Calculated properties

crystal; method; remark; result
I-42d SiO2(100) on R-3 CaMgC2O6(10-14); r2SCAN+rVV10 with HSE06 band edges; -; "band offset VBM(SiO2) − VBM(CaMgC2O6) -0.998 eV; band offset CBM(SiO2) − CBM(CaMgC2O6) -0.368 eV"
MgAs4(101)/ZnO(11-20) heterostructure, lattice match 2; r2SCAN+rVV10 with HSE06 band edges; -; "band offset VBM(MgAs4) − VBM(ZnO) 1.94 eV; band offset CBM(MgAs4) − CBM(ZnO) 0.821 eV"
ZrS3(001)/CuGaS2(110) heterostructure; r2SCAN+rVV10 with HSE06 band edges; -; "band offset VBM(ZrS3) − VBM(CuGaS2) -1.28 eV; band offset CBM(ZrS3) − CBM(CuGaS2) -1.50 eV"
ZnAs2(010)/MgO2H2(0001) heterostructure; r2SCAN+rVV10 with HSE06 band edges; -; "band offset VBM(ZnAs2) − VBM(MgO2H2) 0.410 eV; band offset CBM(ZnAs2) − CBM(MgO2H2) -5.25 eV"
Ba3Nb2O8(0001)/Cu2O(111) heterostructure; r2SCAN+rVV10 with HSE06 band edges; -; "band offset VBM(Ba3Nb2O8) − VBM(Cu2O) -2.60 eV; band offset CBM(Ba3Nb2O8) − CBM(Cu2O) 1.63 eV"
R-3m Sb2Te3(0001) on P42/mnm SnO2(101); r2SCAN+rVV10 with HSE06 band edges; -; "band offset VBM(Sb2Te3) − VBM(SnO2) 2.87 eV; band offset CBM(Sb2Te3) − CBM(SnO2) 0.233 eV"
cubic CuI(110)/ZnTe(110) heterostructure; r2SCAN+rVV10 with HSE06 band edges; -; "band offset VBM(CuI) − VBM(ZnTe) -0.0671 eV; band offset CBM(CuI) − CBM(ZnTe) 0.455 eV"
Fm-3m AgCl(110) on R-3 CaSnO3(01-12), fit 4; r2SCAN+rVV10 with HSE06 band edges; -; "band offset VBM(AgCl) − VBM(CaSnO3) 1.39 eV; band offset CBM(AgCl) − CBM(CaSnO3) -1.06 eV"
AgCl(110)/CuGaSe2(110) heterostructure; r2SCAN+rVV10 with HSE06 band edges; -; "band offset VBM(AgCl) − VBM(CuGaSe2) -1.20 eV; band offset CBM(AgCl) − CBM(CuGaSe2) -0.200 eV"
HfSiO4(110)/MgV2O6(001) heterostructure; r2SCAN+rVV10 with HSE06 band edges; -; "band offset VBM(HfSiO4) − VBM(MgV2O6) -0.177 eV; band offset CBM(HfSiO4) − CBM(MgV2O6) 3.13 eV"
4H SiC(11-20) on C2/c Nb2O5(100); r2SCAN+rVV10 with HSE06 band edges; -; "band offset VBM(SiC) − VBM(Nb2O5) 2.01 eV; band offset CBM(SiC) − CBM(Nb2O5) 1.05 eV"
P42/mnm SnO2(101) on P-3m1 Mg3Sb2(10-11), fit 4; r2SCAN+rVV10 with HSE06 band edges; -; "band offset VBM(SnO2) − VBM(Mg3Sb2) -3.91 eV; band offset CBM(SnO2) − CBM(Mg3Sb2) -1.57 eV"
SnO(001)/BaTe(100) heterostructure; r2SCAN+rVV10 with HSE06 band edges; -; "band offset VBM(SnO) − VBM(BaTe) 0.449 eV; band offset CBM(SnO) − CBM(BaTe) -1.35 eV"
Pnnm RuAs2(001) on P63/mmc MoS2(0001); r2SCAN+rVV10 with HSE06 band edges; -; "band offset VBM(RuAs2) − VBM(MoS2) 0.0329 eV; band offset CBM(RuAs2) − CBM(MoS2) -0.415 eV"
R-3 CaSnO3(0001) on P3221 SiO2(10-10); r2SCAN+rVV10 with HSE06 band edges; -; "band offset VBM(CaSnO3) − VBM(SiO2) 0.712 eV; band offset CBM(CaSnO3) − CBM(SiO2) -2.35 eV"
F-43m YNiSb(100) on P4/nmm TmOI(001); r2SCAN+rVV10 with HSE06 band edges; 4f levels left out; "band offset VBM(YNiSb) − VBM(TmOI) 3.34 eV; band offset CBM(YNiSb) − CBM(TmOI) -0.272 eV"